Computed values

At the M05-2X level, monoclinic LiCdInSe3 (Cm, no. 8) (ε_biax = +1.2% in the (001) plane) shows a calculated E_gap of 4.29 eV.
According to PBEsol, trigonal FrCu3S2 (P-3m1, no. 164) has an effective mass of electrons of 0.44 m₀.
At the r2SCAN level, cubic BaCd4La (F-43m, no. 216) shows a formation energy from the elements of -0.32 eV atom⁻¹.
At the PBEsol level, C (Fd-3m) (+1.5% biaxial strain in the (110) plane) (remark: without LO-TO splitting) shows an ω_max(Γ) of 1294 cm⁻¹. In experiments on unstrained C (diamond, Fd-3m), the highest zone-centre phonon is 1332 cm⁻¹ (single crystal, T2g, Raman).
According to HSE06, tetragonal BaCdIn3 (I-4m2, no. 119) (remark: without LO-TO splitting) has an ω_max(Γ) of 159 cm⁻¹.
At the PBEsol level, tetragonal Al2CO (P-4m2, no. 115) (ε_biax = -1% in the (001) plane) shows a strain energy of 1.561 meV atom⁻¹ and an average in-plane stress (σ_xx + σ_yy)/2 (tensile > 0) of -2.208 GPa.
At the LDA level, Zn4OS3 (P-43m) (remark: doubtful: it includes the strain energy of another functional's geometry) shows a formation energy from the elements of -1.02 eV atom⁻¹.
According to r2SCAN, trigonal MoSiGe (P3212, no. 153) (pressurized to 6 GPa) has an atomic volume of 13.8 Å^3/atom.
At the HSE06 level, cubic Pt6AuSb (Fm-3m, no. 225) shows a K_0 of 229 GPa.
According to HISS, tetragonal TaAgZnIn (P4mm, no. 99) has an atomic volume of 17.5 Å^3/atom.
According to PBEsol, tetragonal K2LiIrCl6 (I4/m, no. 87) has a K_0 of 27 GPa.
According to r2SCAN+D3(BJ), monoclinic Ge2SSe3 (Cm, no. 8) (ε_biax = -3.6% in the (001) plane) (remark: without LO-TO splitting) has an ω_max(Γ) of 422 cm⁻¹.